Simulation summary

compound  symmetry  system  theory  remark  result
Sr₄Nb₂O₉  #176  manganese replacing niobium (Mn_Nb)  r2SCAN with HSE06 band edges  -  300 K emission peak width (FWHM) for capture of a CBM electron by the 0 charge state 0.66 eV
Rb₂PtCl₆  #225  interstitial platinum (Ptᵢ)  r2SCAN+rVV10 with HSE06 band edges  further charges may be stable  300 K emission peak width (FWHM) for capture of a CBM electron by the +2 charge state 0.37 eV